Simulation summary

Ti₂N (dititanium nitride) (P4₂/mnm, no. 136), anti-rutile-type structure, in tension along [001], other stresses relaxed; r2SCAN meta-GGA; Ti-N bond length (most elongated bond of this type) under a tensile strain of 0%: 2.072 Å; Ti-N bond length (most elongated bond of this type) under a tensile strain of 1%: 2.081 Å; Ti-N bond length (most elongated bond of this type) under a tensile strain of 2.5%: 2.095 Å; Ti-N bond length (most elongated bond of this type) under a tensile strain of 5%: 2.122 Å; Ti-N bond length (most elongated bond of this type) under a tensile strain of 7.5%: 2.149 Å; Ti-N bond length (most elongated bond of this type) under a tensile strain of 10%: 2.177 Å